The reaction Ga(CH3)3(g) → Ga(CH3)2* + CH3* (dissociative adsorption; Ga(CH3)2 goes to the As atom and CH3 to the Ga atom) at two bonded surface atoms (bare Ga and bare As) on clean GaAs(110) surface under −3.0% in-plane strain (lateral cell area of 1.27 nm²) was studied in ωB97M-V//r2SCAN+rVV10 (remark: not checked against measurements), where its adsorption energy before reaction (negative if bound) equals -0.94 eV and its reaction energy (from the separated reactants to the product) equals -1.39 eV.